## Al(C2H5)3 adsorbed on the Al/Ni-terminated (110) surface of NiAl at an acetylacetonate precoverage of 2.4 nm⁻², 1.64 nm² cell, acac: acetylacetonate
rev-vdW-DF2 results
longest Al-C bond length in the adsorbate: 2.01 Å
longest C–C bond in the adsorbed species: 1.54 Å